Computed values

* PuZrSb (space group I4/mmm), (001) surface: RPBE (remark: on (001), nearest to Pu) E_ads(dissociated CH4, adjacent fragments, RPBE) 0.83 eV
* (110)-oriented cubic RhPdCuSn surface (space group No. 216): RPBE E_ads(dissociated CH4, adjacent fragments, RPBE) 0.79 eV